Computed values

According to optB86b-vdW, a bilayer of GaSe-type Ga2SSe (S-Ga-Ga-Se from the bottom) on ZrS2 in AbC CaaC stacking (sites lettered from the bottom, anions in capitals, strained to a common lattice) (remark: not checked against measurements; sensitive to the choice of valence shells) has an energy relative to AbC AbbA stacking of 76.62 meV per unit cell and an interlayer spacing d (between the facing atomic planes) of 3.586 Å.
According to r2SCAN+rVV10, a bilayer of GaSe-type Ga2SeTe (Te-Ga-Ga-Se from the bottom) on ZrSe2 with its upper layer shifted 7/12 of the cell's long diagonal from AbC CaaC stacking (sites lettered from the bottom, anions in capitals, strained to a common lattice, AbC AbbA is at 1/3) (remark: not checked against measurements; rough, as the gap is nearly or fully closed) has an energy relative to AbC AbbA stacking of 18.79 meV per unit cell, an interlayer spacing d (between the facing atomic planes) of 3.445 Å and a Δφ (electrostatic potential in vacuum, above minus below) of -252.1 mV.